DFT results

Formula & Symmetry & Case & Method & Remark & Result \\
\hline
Ti$_2$GeO & No. 160 & - & r2SCAN+D3(BJ) & - & density of states within about 0.2 eV of the Fermi energy 0.548 states/eV per atom; average v$_F$ 2.889 10⁵ m/s \\
SnHfS$_2$Te$_2$ & No. 156 & - & PBEsol+SOC & - & density of states within about 0.2 eV of the Fermi energy 0.242 states/eV per atom \\
Pt5Rh & P-62m & - & DFT (r2SCAN) & doubtful & density of states within about 0.2 eV of the Fermi energy 1.841 states/eV per atom; Drude plasma frequency for light polarized in the basal plane 7.413 eV \\
AlPt$_3$ & No. 221 & uniaxial [111] strain of -0.75% & DFT (r2SCAN) & - & density of states within about 0.2 eV of the Fermi energy 0.647 states/eV per atom; average v$_F$ 4.029 10⁵ m/s; elastic strain energy 0.820 meV atom⁻¹; σ$_{uniaxial}$ (tensile > 0) -2.406 GPa \\
LaScSe2 & R-3m & - & PBEsol+SOC & - & density of states within about 0.2 eV of the Fermi energy 0.568 states/eV per atom; average v$_F$ 5.602 10⁵ m/s \\
Ni$_5$Mn & No. 123 & - & MGGAC & not the ground state & density of states within about 0.2 eV of the Fermi energy 0.833 states/eV per atom; spin polarisation of the electronic states near the Fermi level -63.70 %; maximum atom-resolved spin moment 3.739 Bohr magnetons \\
Pd$_4$Nb & No. 87 & -1% isotropic strain within the (001) plane & DFT-LDA & - & density of states within about 0.2 eV of the Fermi energy 0.817 states/eV per atom \\
SnAuNi & No. 139 & +1.5% [100] uniaxial strain, lateral dimensions fixed & HISS+SOC & - & density of states within about 0.2 eV of the Fermi energy 0.407 states/eV per atom \\
MoPt2Co & P4/mmm & - & DFT-LDA & - & density of states within about 0.2 eV of the Fermi energy 1.178 states/eV per atom; average v$_F$ 3.205 10⁵ m/s; spin polarisation of the electronic states near the Fermi level -48.09 %; maximum atom-resolved spin moment 1.692 Bohr magnetons \\
AlGa$_3$Ca$_2$ & No. 8 & - & BEEF-vdW & - & density of states within about 0.2 eV of the Fermi energy 0.366 states/eV per atom \\
AgSrP & No. 187 & - & DFT (r2SCAN) & - & density of states within about 0.2 eV of the Fermi energy 0.123 states/eV per atom \\
Al$_3$CuIr$_2$Zr$_3$ & No. 189 & - & DFT (r2SCAN) & - & density of states within about 0.2 eV of the Fermi energy 0.329 states/eV per atom \\
NiZrTi$_2$ & No. 123 & - & rVV10 & - & density of states within about 0.2 eV of the Fermi energy 1.020 states/eV per atom; average v$_F$ 2.602 10⁵ m/s \\
Ir$_2$RuW & No. 123 & - & DFT-LDA & - & density of states within about 0.2 eV of the Fermi energy 0.506 states/eV per atom; average v$_F$ 5.500 10⁵ m/s \\
MoGeSi & No. 123 & - & DFT-LDA & - & density of states within about 0.2 eV of the Fermi energy 0.158 states/eV per atom \\
NbHf$_3$CN$_2$ & No. 107 & - & DFT (r2SCAN) & - & density of states within about 0.2 eV of the Fermi energy 0.363 states/eV per atom \\
BiAlPAs & P-4m2 & - & SCAN & - & density of states within about 0.2 eV of the Fermi energy 0.169 states/eV per atom \\
ScHgGaAl & Pmmm & - & DFT-LDA & - & density of states within about 0.2 eV of the Fermi energy 0.331 states/eV per atom; average v$_F$ 7.569 10⁵ m/s \\
Ag$_4$CaP$_2$ & No. 65 & - & DFT (PBEsol) & - & density of states within about 0.2 eV of the Fermi energy 0.246 states/eV per atom; Hill shear modulus 32.12 GPa; polycrystalline Young's modulus (Hill) 86.71 GPa; ν$_H$ 0.350; longitudinal wave velocity of the polycrystalline aggregate 4.409 km s⁻¹; S-wave velocity of the polycrystalline material 2.119 km s⁻¹ \\
Pd$_3$YP & No. 107 & - & DFT-LDA & - & density of states within about 0.2 eV of the Fermi energy 0.564 states/eV per atom \\
Zr$_3$La & No. 25 & - & rMS-RPBEl & - & density of states within about 0.2 eV of the Fermi energy 1.220 states/eV per atom; average v$_F$ 2.805 10⁵ m/s \\
Mo$_5$As$_2$P$_3$ & No. 187 & - & r2SCAN+SOC & - & density of states within about 0.2 eV of the Fermi energy 0.431 states/eV per atom \\
β-ZrSi & - & +3% isotropic strain within the (010) plane & OFR2 & - & density of states within about 0.2 eV of the Fermi energy 0.336 states/eV per atom; elastic strain energy 29.70 meV atom⁻¹; average in-plane stress (tensile positive) 8.584 GPa \\
AuPt & No. 221 & - & r2SCAN+SOC & - & density of states within about 0.2 eV of the Fermi energy 0.685 states/eV per atom \\